According to r²SCAN+rVV10, the band of the bend of OH bonded to Hf and Si (mixed with the bend of OH bonded to Si; one mode per cell) at the reacting site after the step Hf-O-H* + AlMe3 → Hf-O-AlMe2* + CH4 (earlier: HfCl4 binds at O-H and loses Cl as HCl, then H2O replaces the grafted group's Cl with OH, releasing HCl (three times)) on hydroxylated (101) face of α-cristobalite SiO₂ with 4.9 OH nm⁻² present as single silanols (A_cell = 1.6 nm²) (remark: the product may have lower forms) has a share of the named motion in the band of 64 %.